DFT results

Zr3GaN (Cmcm)
functional: r2SCAN
300 K resistivity of 8-nm-wide square nanowires from r2SCAN, corrected for spin-orbit interaction where applicable: 23.7 μΩ cm
r2SCAN Drude scattering time τ of electrons at 300 K, including any SOC correction: 9.9 fs
phonon-limited resistivity at 77 K from the Ziman formula (r2SCAN, including any spin-orbit correction): 4.40 μΩ cm
ħω_p (r2SCAN, incl. any SOC correction): 3.84 eV
phonon-limited TCR at 300 K (r2SCAN, including any SOC correction): 0.380 % per K
ρ_max/ρ_min over directions (r2SCAN, SOC-corrected where applicable): 5.22